Calculated properties

With DFT (LDA), we obtain for the barium gallium germanide BaGa2Ge2 (I4/mmm) a formation energy per atom of -0.41 eV atom⁻¹.
With DFT (r2SCAN), we obtain for the platinum germanide Pt5Ge (C2/m) a formation energy per atom of -0.14 eV atom⁻¹.